O$_{29}$Sc$_6$Si$_{10}$ (P$\bar{1}$) | an optimally tuned hybrid | computed band gap 8.14 eV
Ruddlesden-Popper Al$_2$La$_2$O$_7$Sr | HSE06 hybrid DFT | average volume per atom 12.0 Å³ per atom
B$_4$Mg$_3$O (R$\bar{3}$m) | r2SCAN meta-GGA | compression modulus 154 GPa
Ge$_2$NiO$_7$Si (P1) | r2SCANh (remark: the magnetic order is undecided) | largest atomic magnetic moment 1.71 μB | saturation magnetization 0.00 T | min(E$_{non}$-FM) − E$_{FM}$ 0.0 meV per magnetic atom